initially bare Ge(100), with buckled dimers (p(2×2)), then modified (added HBr: 1.6 per nm²), recoil ejection of Br from the surface, kick along the outward normal to the Br atom, which has 1 Br-Ge bond to the surface and is outermost, 1.28 nm² cell at 0 K, one trajectory after a recoil of 3.871 eV | r2SCAN molecular dynamics | outward normal displacement of Br at t = 18.39 fs: 0.54 angstrom | outward normal displacement of Br at t = 38.19 fs: 1.04 angstrom | outward normal displacement of Br at t = 62.39 fs: 1.54 angstrom | outward normal displacement of Br at t = 90.99 fs: 2.01 angstrom | outward normal displacement of Br at t = 128.39 fs: 2.50 angstrom